First-principles data

formula  symmetry  system  functional  remark  result
Pb2HfZrO6  R3m  +2.4% (11-20) biaxial strain  PBE  doubtful  directionally averaged hole effective mass (harmonic mean) 1.094 mₑ
InAlO3  P63/mmc  at 4.5 GPa  PBEsol  -  directionally averaged hole effective mass (harmonic mean) 1.445 mₑ
ZrSn3S4Se4  P3m1  under biaxial strain of +2.4% in the (0001) plane, other dimensions fixed  PBE+D3(BJ)  -  directionally averaged hole effective mass (harmonic mean) 0.279 mₑ; energy relative to the unstrained structure 11.08 meV per atom; direction-averaged in-plane stress σip (positive for tension) 3.145 GPa
MoSSe  P63mc  -  TASK  -  directionally averaged hole effective mass (harmonic mean) 0.726 mₑ
RbLuPI  R3m  at 4 GPa  PBEsol  doubtful  directionally averaged hole effective mass (harmonic mean) 0.774 mₑ
KBiO2  R-3m  -  PBEsol  -  directionally averaged hole effective mass (harmonic mean) 2.439 mₑ
Cd2TeSe  Cm  -  PBEsol  -  directionally averaged hole effective mass (harmonic mean) 0.123 mₑ
ScInAlGaN4  Imma  -  PBEsol  doubtful: the k-points may have missed a band edge, or a crossing of bands  directionally averaged hole effective mass (harmonic mean) 0.632 mₑ
aluminum selenide  R3  -  PBEsol+D3(BJ)  doubtful  directionally averaged hole effective mass (harmonic mean) 0.506 mₑ
molybdenum disulfide  -  isolated sheet, -1.2% in-plane biaxial strain  non-SCC DFTB+LJ (tight binding)  -  directionally averaged hole effective mass (harmonic mean) 0.786 mₑ; energy relative to the unstrained structure 5.672 meV per atom; mean normal membrane stress (tension positive) -2.428 N/m
orthorhombic bismuth trifluoride  -  -3% (001) biaxial strain  PBE  doubtful  directionally averaged hole effective mass (harmonic mean) 2.432 mₑ
GaB3N3P  Pmm2  at 8 GPa  rev-vdW-DF2  -  directionally averaged hole effective mass (harmonic mean) 0.591 mₑ